crystal	space group	functional	mean atoms-in-molecules (AIM) charge on Rb [e]	mean atoms-in-molecules (AIM) charge on Zn [e]	mean atoms-in-molecules (AIM) charge on Sn [e]	mean atoms-in-molecules (AIM) charge on Cl [e]
RbZnSnCl₅	C2/c, #15	r2SCAN+rVV10	0.88	1.18	1.36	-0.69